Calculations on [Ca(C6H5O2)(H2O)5]⁺ dissolved in water (pentagonal bipyramidal, singlet, ligand bound by 1 phenolic O and 1 phenolic OH, protonated at coordinated phenolic O; ligand, in any protonation state: catecholate) with ωB97M-V/SMD//B3LYP-D4 with no outer waters yield a Ca charge in Knizia's intrinsic atomic orbital scheme of 1.77 e, an intrinsic atomic orbital charge on the catecholate ligand of -0.90 e, an average H2O ligand charge (IAO) of 0.03 e and an intrinsic atomic orbital (IAO) charge of the most positive hydrogen of 0.430 e.